Calculated properties

CaZn2AlSi (calcium zinc aluminum silicide) (space group I-4m2, #119) was studied in PBEsol, where its bulk modulus B0 equals 73 GPa. Within PBEsol, intermetallic TiTaMo2 (space group Pmmm, #47) is found to have a bulk modulus B0 of 215 GPa.